DFT results

With r2SCAN meta-GGA, we obtain for ScPdAl (P-62m) an imaginary dielectric function ε_2 (interband only) at 0.5 eV of 28, an imaginary dielectric function ε_2 (interband only) at 0.75 eV of 26, an imaginary dielectric function ε_2 (interband only) at 1 eV of 32, an imaginary dielectric function ε_2 (interband only) at 1.25 eV of 40, an imaginary dielectric function ε_2 (interband only) at 1.5 eV of 25 and an imaginary dielectric function ε_2 (interband only) at 2 eV of 26.
With r2SCAN meta-GGA, we obtain for Ni2RhCu (I4/mmm) an imaginary dielectric function ε_2 (interband only) at 3 eV of 12 and an imaginary dielectric function ε_2 (interband only) at 5 eV of 4.6.
Calculations on Sr3Ta4O12 (Im-3) with r2SCAN meta-GGA yield an imaginary dielectric function ε_2 (interband only) at 0.5 eV of 5.6, an imaginary dielectric function ε_2 (interband only) at 0.75 eV of 1.5, an imaginary dielectric function ε_2 (interband only) at 1 eV of 0.46, an imaginary dielectric function ε_2 (interband only) at 1.25 eV of 0.18, an imaginary dielectric function ε_2 (interband only) at 1.5 eV of 0.09 and an imaginary dielectric function ε_2 (interband only) at 2 eV of 0.03.
Calculations on Ca2N (P-3m1) with r2SCAN+rVV10 yield an imaginary dielectric function ε_2 (interband only) at 3 eV of 6.3 and an imaginary dielectric function ε_2 (interband only) at 5 eV of 2.5.
Calculations on LaMn2C2 (I4/mmm) with r2SCAN meta-GGA yield an imaginary dielectric function ε_2 (interband only) at 0.5 eV of 32, an imaginary dielectric function ε_2 (interband only) at 0.75 eV of 29, an imaginary dielectric function ε_2 (interband only) at 1 eV of 27, an imaginary dielectric function ε_2 (interband only) at 1.25 eV of 22, an imaginary dielectric function ε_2 (interband only) at 1.5 eV of 21 and an imaginary dielectric function ε_2 (interband only) at 2 eV of 15.
With r2SCAN meta-GGA, we obtain for CrZnAl2 (I-4m2) an imaginary dielectric function ε_2 (interband only) at 0.5 eV of 77, an imaginary dielectric function ε_2 (interband only) at 0.75 eV of 46, an imaginary dielectric function ε_2 (interband only) at 1 eV of 29, an imaginary dielectric function ε_2 (interband only) at 1.25 eV of 20, an imaginary dielectric function ε_2 (interband only) at 1.5 eV of 18 and an imaginary dielectric function ε_2 (interband only) at 2 eV of 22.
With r2SCAN meta-GGA, we obtain for W4Ir5Ga (P4/mmm) an imaginary dielectric function ε_2 (interband only) at 3 eV of 24 and an imaginary dielectric function ε_2 (interband only) at 5 eV of 15.
With r2SCAN meta-GGA, we obtain for FeNi3 (Pmmm) an imaginary dielectric function ε_2 (interband only) at 3 eV of 14 and an imaginary dielectric function ε_2 (interband only) at 5 eV of 4.8.
Calculations on Zr6CuAg (I4/mmm) with r2SCAN meta-GGA yield an imaginary dielectric function ε_2 (interband only) at 0.5 eV of 85, an imaginary dielectric function ε_2 (interband only) at 0.75 eV of 56, an imaginary dielectric function ε_2 (interband only) at 1 eV of 54, an imaginary dielectric function ε_2 (interband only) at 1.25 eV of 42, an imaginary dielectric function ε_2 (interband only) at 1.5 eV of 34 and an imaginary dielectric function ε_2 (interband only) at 2 eV of 22.
Calculations on Ca2Zn4GaAl3 (P-4m2) with r2SCAN meta-GGA yield an imaginary dielectric function ε_2 (interband only) at 3 eV of 20 and an imaginary dielectric function ε_2 (interband only) at 5 eV of 4.9.
Calculations on HfRh3 (Pm-3m) with r2SCAN meta-GGA yield an imaginary dielectric function ε_2 (interband only) at 3 eV of 25 and an imaginary dielectric function ε_2 (interband only) at 5 eV of 12.
Calculations on Cu2Au4Zn3 (C2/m) with r2SCAN meta-GGA yield an imaginary dielectric function ε_2 (interband only) at 3 eV of 9.8 and an imaginary dielectric function ε_2 (interband only) at 5 eV of 4.8.
Calculations on LaPtAgSn2 (P4/nmm) with r2SCAN meta-GGA yield an imaginary dielectric function ε_2 (interband only) at 3 eV of 12 and an imaginary dielectric function ε_2 (interband only) at 5 eV of 7.2.
With r2SCAN meta-GGA, we obtain for La2NiPtP2 (P-6m2) an imaginary dielectric function ε_2 (interband only) at 0.5 eV of 26, an imaginary dielectric function ε_2 (interband only) at 0.75 eV of 12, an imaginary dielectric function ε_2 (interband only) at 1 eV of 21, an imaginary dielectric function ε_2 (interband only) at 1.25 eV of 23, an imaginary dielectric function ε_2 (interband only) at 1.5 eV of 14 and an imaginary dielectric function ε_2 (interband only) at 2 eV of 12.
With r2SCAN meta-GGA, we obtain for MgZr2Au2 (P4/mbm) an imaginary dielectric function ε_2 (interband only) at 0.5 eV of 43, an imaginary dielectric function ε_2 (interband only) at 0.75 eV of 48, an imaginary dielectric function ε_2 (interband only) at 1 eV of 44, an imaginary dielectric function ε_2 (interband only) at 1.25 eV of 32, an imaginary dielectric function ε_2 (interband only) at 1.5 eV of 27 and an imaginary dielectric function ε_2 (interband only) at 2 eV of 19.
With r2SCAN meta-GGA, we obtain for PdTe (R3m) an imaginary dielectric function ε_2 (interband only) at 0.5 eV of 59, an imaginary dielectric function ε_2 (interband only) at 0.75 eV of 36, an imaginary dielectric function ε_2 (interband only) at 1 eV of 33, an imaginary dielectric function ε_2 (interband only) at 1.25 eV of 29, an imaginary dielectric function ε_2 (interband only) at 1.5 eV of 28 and an imaginary dielectric function ε_2 (interband only) at 2 eV of 20.
With r2SCAN meta-GGA, we obtain for Pd6GaSn (P4/mmm) an imaginary dielectric function ε_2 (interband only) at 0.5 eV of 27, an imaginary dielectric function ε_2 (interband only) at 0.75 eV of 24, an imaginary dielectric function ε_2 (interband only) at 1 eV of 23, an imaginary dielectric function ε_2 (interband only) at 1.25 eV of 34, an imaginary dielectric function ε_2 (interband only) at 1.5 eV of 44 and an imaginary dielectric function ε_2 (interband only) at 2 eV of 36.
With r2SCAN meta-GGA, we obtain for Mg5Au3 (I4/mcm) an imaginary dielectric function ε_2 (interband only) at 3 eV of 5.0 and an imaginary dielectric function ε_2 (interband only) at 5 eV of 2.6.
With r2SCAN meta-GGA, we obtain for HfTaMnFe (F-43m) an imaginary dielectric function ε_2 (interband only) at 0.5 eV of 45, an imaginary dielectric function ε_2 (interband only) at 0.75 eV of 23, an imaginary dielectric function ε_2 (interband only) at 1 eV of 19, an imaginary dielectric function ε_2 (interband only) at 1.25 eV of 19, an imaginary dielectric function ε_2 (interband only) at 1.5 eV of 25 and an imaginary dielectric function ε_2 (interband only) at 2 eV of 25.
With r2SCAN+rVV10, we obtain for LaO (P63/m) an imaginary dielectric function ε_2 (interband only) at 3 eV of 2.0 and an imaginary dielectric function ε_2 (interband only) at 5 eV of 1.1.
Calculations on La8RuZn2 (C2/m) with r2SCAN meta-GGA yield an imaginary dielectric function ε_2 (interband only) at 0.5 eV of 91, an imaginary dielectric function ε_2 (interband only) at 0.75 eV of 69, an imaginary dielectric function ε_2 (interband only) at 1 eV of 50, an imaginary dielectric function ε_2 (interband only) at 1.25 eV of 40, an imaginary dielectric function ε_2 (interband only) at 1.5 eV of 32 and an imaginary dielectric function ε_2 (interband only) at 2 eV of 22.
Calculations on NiCu4Au5 (P4/mmm) with r2SCAN meta-GGA yield an imaginary dielectric function ε_2 (interband only) at 3 eV of 7.6 and an imaginary dielectric function ε_2 (interband only) at 5 eV of 4.8.
With r2SCAN meta-GGA, we obtain for HfNiZn2 (Cmcm) an imaginary dielectric function ε_2 (interband only) at 3 eV of 14 and an imaginary dielectric function ε_2 (interband only) at 5 eV of 7.1.
Calculations on Hf2AgC (Cmcm) with r2SCAN meta-GGA yield an imaginary dielectric function ε_2 (interband only) at 3 eV of 9.8 and an imaginary dielectric function ε_2 (interband only) at 5 eV of 7.3.
Calculations on Zr2NiSn (P21/m) with r2SCAN meta-GGA yield an imaginary dielectric function ε_2 (interband only) at 0.5 eV of 74, an imaginary dielectric function ε_2 (interband only) at 0.75 eV of 38, an imaginary dielectric function ε_2 (interband only) at 1 eV of 25, an imaginary dielectric function ε_2 (interband only) at 1.25 eV of 19, an imaginary dielectric function ε_2 (interband only) at 1.5 eV of 18 and an imaginary dielectric function ε_2 (interband only) at 2 eV of 13.
With r2SCAN meta-GGA, we obtain for Ba2Pt3Zn5 (Ibam) an imaginary dielectric function ε_2 (interband only) at 0.5 eV of 75, an imaginary dielectric function ε_2 (interband only) at 0.75 eV of 41, an imaginary dielectric function ε_2 (interband only) at 1 eV of 35, an imaginary dielectric function ε_2 (interband only) at 1.25 eV of 27, an imaginary dielectric function ε_2 (interband only) at 1.5 eV of 23 and an imaginary dielectric function ε_2 (interband only) at 2 eV of 16.
Calculations on Zr4CuZn (P4/mmm) with r2SCAN meta-GGA yield an imaginary dielectric function ε_2 (interband only) at 0.5 eV of 51, an imaginary dielectric function ε_2 (interband only) at 0.75 eV of 43, an imaginary dielectric function ε_2 (interband only) at 1 eV of 41, an imaginary dielectric function ε_2 (interband only) at 1.25 eV of 31, an imaginary dielectric function ε_2 (interband only) at 1.5 eV of 28 and an imaginary dielectric function ε_2 (interband only) at 2 eV of 22.
With r2SCAN meta-GGA, we obtain for RhPtSn (P63/mmc) an imaginary dielectric function ε_2 (interband only) at 0.5 eV of 42, an imaginary dielectric function ε_2 (interband only) at 0.75 eV of 36, an imaginary dielectric function ε_2 (interband only) at 1 eV of 51, an imaginary dielectric function ε_2 (interband only) at 1.25 eV of 31, an imaginary dielectric function ε_2 (interband only) at 1.5 eV of 20 and an imaginary dielectric function ε_2 (interband only) at 2 eV of 14.
Calculations on Ba4RhGa3 (Pmm2) with r2SCAN meta-GGA yield an imaginary dielectric function ε_2 (interband only) at 3 eV of 7.7 and an imaginary dielectric function ε_2 (interband only) at 5 eV of 4.2.
Calculations on YMgAu2 (Fm-3m) with r2SCAN meta-GGA yield an imaginary dielectric function ε_2 (interband only) at 3 eV of 7.1 and an imaginary dielectric function ε_2 (interband only) at 5 eV of 6.1.
With r2SCAN meta-GGA, we obtain for Sr2Pd5Ag12 (R-3m) an imaginary dielectric function ε_2 (interband only) at 0.5 eV of 74, an imaginary dielectric function ε_2 (interband only) at 0.75 eV of 34, an imaginary dielectric function ε_2 (interband only) at 1 eV of 23, an imaginary dielectric function ε_2 (interband only) at 1.25 eV of 19, an imaginary dielectric function ε_2 (interband only) at 1.5 eV of 15 and an imaginary dielectric function ε_2 (interband only) at 2 eV of 10.
With r2SCAN+rVV10, we obtain for LaMgBi2 (P4/nmm) an imaginary dielectric function ε_2 (interband only) at 0.5 eV of 28, an imaginary dielectric function ε_2 (interband only) at 0.75 eV of 29, an imaginary dielectric function ε_2 (interband only) at 1 eV of 21, an imaginary dielectric function ε_2 (interband only) at 1.25 eV of 13, an imaginary dielectric function ε_2 (interband only) at 1.5 eV of 12 and an imaginary dielectric function ε_2 (interband only) at 2 eV of 12.